Simulation summary

With DFT-HSE06, we obtain for Fe substituting for V in VOF2 (Cc) (1 in 8) a theoretical electronic gap between occupied and empty levels of 2.080 eV, a total magnetic moment per cell of 11 Bohr magnetons and a maximum site-projected spin moment of 4.114 Bohr magnetons.

Calculations on O-site P (site 4 of 4) in CaCuW2O8 (P-1) (sublattice concentration 1/32) with DFT-HSE06 yield a theoretical electronic gap between occupied and empty levels of 1.749 eV, a total magnetic moment per cell of 3 Bohr magnetons and a maximum site-projected spin moment of 0.773 Bohr magnetons.